Calculated properties

When platinum tribromide (R-3) is calculated with r2SCAN+rVV10, the calculated E$_{g}$^dir (with SOC) is 1.06 eV.
We ran DFT-r2SCAN on CuLa$_{2}$Ge$_{6}$ (Amm2) and found that its ρ is 6.68 g/cc.
We ran DFT-r2SCAN on FeCo$_{3}$S$_{4}$ (P-43m) and found that its cobalt 3d occupation number per atom is 7.6, its occupied Co 3d band centre relative to E$_{F}$ is -2.72 eV, its iron 3d occupation number per atom is 6.5, its occupied Fe 3d band centre relative to E$_{F}$ is -3.91 eV, its sulfur 3p occupation number per atom is 4.7 and its occupied S 3p band centre relative to E$_{F}$ is -4.62 eV.
When NaBiCr2O8 (I-4m2) is calculated with DFT-r2SCAN, the formation energy is -1.8 eV/atom.